Crystal & Symmetry & System & Functional & Total magnetic moment change ΔM upon vacancy formation [μ_B] \\
\hline
trigonal Ag2CrO2 & P-3m1 & Vac_O[0] & DFT (r2SCAN) & 1.67 \\
orthorhombic Ag5Ga6O12 & Pmmn & Vac_O[0] & DFT (r2SCAN) & 0.00 \\
rhombohedral Ag3Ga4O8 & R-3m & Vac_O[0] & DFT (r2SCAN) & 0.00 \\
monoclinic CaRhTe3 & P21/c & Vac_Ca[0] & DFT (r2SCAN) & 0.00 \\
triclinic Na2Ca6Mn8Si15H3O42(BO3) & P1 & Vac_Si[0] & r2SCAN+U & 0.00 \\
triclinic La8Sc8SbAsSe20Br2 & P1 & Vac_Sc[0] & DFT (r2SCAN) & 1 \\
monoclinic AlP & P2/m & Vac_Al[0] & DFT (r2SCAN) & 1 \\
TaMo3Se2S6 & Pmm2 & neutral Se vacancy & r2SCAN+rVV10 & 0.00 \\
LiAlTiO4 & P4122 & neutral O vacancy & DFT (r2SCAN) & 0.00 \\
CdSc2S4 & Fd-3m & neutral S vacancy & DFT (r2SCAN) & 0.00 \\
rhombohedral Lu2ZnSe4 & R-3m & Vac_Se[0] & DFT (r2SCAN) & 0.00 \\
trigonal Ba7Al2Se9 & P312 & Vac_Se[0] & r2SCAN+rVV10 & 0.00 \\
orthorhombic PbBe2Si2O7 & Pmn21 & Vac_O[0] & DFT (r2SCAN) & 0.00 \\
UZrC2 & R-3m & neutral C vacancy & DFT (r2SCAN) & 1.36 \\
Mo2AlC MAX phase & - & Vac_Al[0] & DFT (r2SCAN) & 0.00 \\
orthorhombic Ba3Ir2Ga3 & Cmcm & Vac_Ga[0] & DFT (r2SCAN) & 0.80 \\